Computed values

monoclinic SnFeLaSrO6 in #7, antimony incorporated on the tin sublattice (SbSn), 1 of 4 replaced
functional: r2SCAN
remark: not the ground state
total spin moment per cell: 19 μ_B
maximum atom-resolved spin moment: 3.992 μ_B

tetragonal Al3P2As in #115, neutral aluminum monovacancy (VAl) (site 1 of 4), 48-atom supercell
functional: LDA
remark: doubtful
total spin moment per cell: 0.001 μ_B
maximum atom-resolved spin moment: 0.000 μ_B